Computed values

| compound | system | theory | remark | ⁷¹Ga NMR quadrupolar coupling parameter C_Q [MHz] |
|---|---|---|---|---|
| amorphous InGaZnO4 with a low mass density of 4.75 g cm⁻³ | Ga atom (bonded to 4 O at 1.77 to 2.00 Å), quenched sample no. 3, free of defects | r2SCAN with semicore states | such values missed their lab check; a learned potential made the glass | 30.3 |